Simulation summary

r2SCAN predicts that O6Pb2RuZr in R3m (under 8 GPa pressure) (remark: doubtful) has a closest interatomic contact involving lead of 2.623 angstrom.